According to one-shot HSE06 on r2SCAN+rVV10 orbitals and geometries, a free-standing (111) slab of polar orthorhombic (Pca21) HfO₂ with 8 cation layers (polar axis c, bare) (remark: this method missed its lab check; the k-mesh can miss a band edge) has an ionisation potential from the bulk valence band maximum at the positively polarised face of 6.33 eV and a bulk-based ionization potential (IP) of the negative polar face of 10.00 eV.
According to HSE06 on r2SCAN+rVV10 geometries, a free-standing (100) film of 6 cation layers cut from monoclinic (P21/c) ZrO2 (at -3% biaxial strain, bare) (remark: this method missed its lab check; the k-mesh can miss a band edge) has a mean bulk-based ionization potential (IP) of the top and bottom surfaces of 8.42 eV.
At the r2SCAN+rVV10 level, an isolated slab of 4 cation layers cleaved from bulk brookite TiO₂ parallel to (210) (indexed on a 9.2 × 5.4 × 5.1 Å cell, bare) (remark: the same calculation in HSE06 missed its lab check; the k-mesh can miss a band edge) shows a mean bulk-based ionization potential (IP) of the top and bottom surfaces of 7.53 eV.
At the one-shot HSE06 on r2SCAN+rVV10 orbitals and geometries level, a free-standing (110) slab of polar orthorhombic (Pca21) Hf₀.₅Zr₀.₅O₂ with 8 cation layers (polar axis c, Hf and Zr in alternate planes, with 1 H2O taken up on each face per 37 Å² cell) (remark: not checked against measurements; sensitive to the arrangement of H; the k-mesh can miss a band edge) shows a mean ionization potential (IP) of the top and bottom surfaces of 7.04 eV, an electron affinity χ (two-surface average) of 1.33 eV and a calculated Eg (counting any surface states) of 5.72 eV.